First-principles data

NiNb4S8 in P63/mmc, (0001) surface, ending in half a plane of Ni over 4 S
functional: DFT (r2SCAN)
displacement of surface nickel atoms away from the middle of the slab: -0.41 Å